Calculated properties

Q: What does ωB97X-D3(BJ) give for gaseous FeI2⁺ (sextet, cation of: iron diiodide) (remark: a ground state's spin is unsure)?
A: The Fe–I interatomic distance (central atom to ligand) is 2.368 Å and the I–Fe–I interatomic angle is 137 deg.

Q: What does transition-state theory on HSE06-D3(BJ)//r2SCAN+rVV10 give for the reaction [C4H11O2Si]* + Ru(tmm)(CO)3 → [C4H11O2Si]Ru(tmm)(CO)2* + CO (Ru(tmm)(CO)3 = tricarbonyl(trimethylenemethane)ruthenium) at a full inhibitor layer of butyltrihydroxysilane (bound by Si(nBu)(OH)3 + H* → SiC4H11O2* + H2O; 2.8 per nm²) on amorphous SiO2 with 4.1 OH per nm² (1.45 nm² cell, gas at 10 Pa) (remark: not checked against measurements; an unconfirmed saddle; one patch of a glass that a learned potential made; the separated products may be too high; the slab has a lower form; with estimated vibrations)?
A: The log10 of the net turnover frequency in s⁻¹ at 150 °C, neglecting competing reactions is -14.7, the log10 of the net turnover frequency in s⁻¹ at 250 °C, neglecting competing reactions is -12.2 and the log10 of the net turnover frequency in s⁻¹ at 350 °C, neglecting competing reactions is -10.5.

Task: estimate the HSE06 on r2SCAN geometries result for a Ga atom (bonded to 4 O at 1.82 to 1.89 Å) in low-density a-InGaZnO₄ (ρ = 5.53 g/cm³) (quenched structure 7, no defects) (remark: such values missed their lab check; a learned potential made the glass).
Answer: ⁷¹Ga C_Q 14.2 MHz

Task: estimate the HSE06 ΔSCF on r2SCAN+rVV10 geometries result for a surface O atom (bonded to 2 Al, and to B of the adsorbate; 0.3 Å below the adsorbate-free surface's top heavy atom) beside intact adsorbed BCl3 on amorphous Al₂O₃ with 7.2 F atoms/nm² (coverage 0.90 × 10¹⁴ cm⁻²) (remark: its lab check passed, but had no case like this; one small patch, and a learned potential made the glass; the surface is metastable, as it has a lower form; partly dissociated, with a bond stretched by over 18%; at best metastable, as a reacted form is lower; a bond of the surface opens).
Answer: O 1s BE (vs. E_vac of the adsorbate-free surface, one-point calibration to experiment) 538.31 eV and O 1s chemical shift referenced to the substrate's own O 1s line 0.60 eV

Task: estimate the r2SCAN+rVV10 result for the reaction N-H* + PCl3 → N-PCl2* + HCl on amorphous Si2N2O with 1.7 NH2, 3.4 OH and 3.4 NH per nm² (1.18 nm² cell) (remark: not checked against measurements; its edge-sharing tetrahedra may be unusually reactive; one patch of a glass that a learned potential made; the slab has a lower form).
Answer: ΔE_rxn (separated reactants → separated products) -0.21 eV

Task: estimate the scalar-relativistic MP2 result for an isolated pair of neutral He and Y atoms (lowest electronic state found, relative to the separate atoms) (remark: not checked against measurements).
Answer: interaction energy at a separation of 1.3 Å 7.390 eV, interaction energy at a separation of 1.4 Å 4.988 eV, interaction energy at a separation of 1.5 Å 3.371 eV, interaction energy at a separation of 1.6 Å 2.294 eV, interaction energy at a separation of 1.8 Å 1.163 eV and interaction energy at a separation of 2 Å 0.709 eV

Task: estimate the B2GP-PLYP-D3(BJ)//ωB97X-D3(BJ) result for the gas-phase dissociation Mo(MeCp)(CO)(NO) → Mo(MeCp)(NO) + CO (remark: not checked against measurements; the double hybrid and the other functionals disagree; a ground state's spin is unsure; spin-contaminated).
Answer: ΔE_diss(0 K) 3.20 eV

Q: What does HSE06//r2SCAN+rVV10 give for Ge(100) slab with Br surface coverage of 12.5 atoms per square nanometre, built from the bare p(2×2) surface with buckled dimers (simulation cell with a 1.28 nm² cross-section parallel to the surface) (remark: a rebuilt layer, which a real surface needn't reach; r2SCAN+rVV10 missed its lab check on level shifts)?
A: The ΔV_vac relative to the unmodified surface, referenced to the bulk-like potential in the slab interior is 1.40 eV.

Q: What does DFT-HSE06 give for interstitial N in wurtzite ZnO [P63mc] (charge +2, spin 1/2, about Cs symmetry, nucleus: N with 2 O at 1.33 to 1.36 Å and 1 Zn at 1.97 Å, part of the defect and with the most spin) (remark: this charge is never the stable one)?
A: The l = 1 component of the spin population in the atom's PAW sphere is 0.483 electrons.

Q: What does r2SCAN+rVV10 give for wurtzite GaN with Y on 8.33% of the cation sites ((0001) film at +2% biaxial strain, one quasi-random Ga44Y4N48 cell, lowest unconstrained path found for polarization reversal in 48 formula units)?
A: The transition-state volume per cation is 24.47 Å3, the (c/a)_TS is 1.578 and the computed energy gap (at the transition state) is 1.89 eV.

Task: estimate the PBEsol (partly with r2SCAN force constants) + T-matrix and Boltzmann transport result for a Znᵢ center in AsGa (q = +2, defect density 1×10²⁰ cm⁻³, without phonon-carrier scattering) (remark: the same calculation in r2SCAN missed its lab check on dopants that give free carriers; the defect's scattering is probably a little low).
Answer: phononic thermal conductivity kph at 200 K 29.8 W/(m·K), phononic thermal conductivity kph at 400 K 16.5 W/(m·K) and phononic thermal conductivity kph at 600 K 11.5 W/(m·K)

Task: estimate the LC-ωPBE-D3(BJ)/SMD//B3LYP-D4 result for the aqueous cleavage of the Si-Si bond of Si(OH)-Si at a corner of a ten-atom cage cut from silicon and capped with H, as on a (111) face (a cluster model of silicon) by water (3 further explicit waters, in pure water, associative path) (remark: this method missed its lab check; in ωB97M-V/SMD it lies below a neighboring minimum, so is no barrier from that side).
Answer: free energy of the third transition state (2 hydrogen transfers) relative to the isolated reactants at 25 °C 115.6 kJ/mol

Q: What does HSE06-D3//r2SCAN+rVV10 give for H₂ on chlorinated m-HfO₂(1̄11) with 2.3 on-top and 6.9 bridge-bonded Cl per nm² (undissociated, 0.76 molecules/nm²) (remark: not checked against measurements)?
A: The adsorbate binding energy Eb (more negative = stronger binding) is -0.09 eV.

Task: estimate the r2SCAN with spin–orbit coupling result for GaLa₃ [#221] (crystal structure from r2SCAN) (remark: the lattice has imaginary phonons at 295 K in one or more functionals).
Answer: Sharvin conductance per unit area through the (001) plane 0.652 ×10¹⁵ S/m², Sharvin conductance per unit area through the (110) plane 0.670 ×10¹⁵ S/m² and Sharvin conductance per unit area through the (111) plane 0.678 ×10¹⁵ S/m²

Task: estimate the rev-vdW-DF2 result for the reaction AlCpCl2* → AlCpCl* + Cl* on Al-terminated Al3Ti(110).
Answer: r(Al···Cl) of the scissile bond in the transition structure 3.21 Å, transition-state imaginary-mode wavenumber with immobile slab atoms, sign dropped 54 cm-1, q_Bader(ads) at the TS -1.51 e and ZPE correction to the forward barrier -0.01 eV

Q: What does RPBE ΔSCF on r2SCAN+rVV10 geometries give for an O atom (bonded to 3 W of the surface) of reacted NO (split into N (on W) and O (on W)) on bare W(110) (coverage 0.88 per nm²) (remark: its lab check passed, but had no case like this; other products may be lower)?
A: The O 1s XPS peak position on a Fermi-referenced binding-energy scale calibrated with one measured line is 530.64 eV.